Sr3HgF8 [Pm-3m] by HSE (remark: doubtful: it includes the strain energy of another functional's geometry) -> energy of mixing from SrF2 and HgF2 in the Fm-3m structure 6.434 meV/atom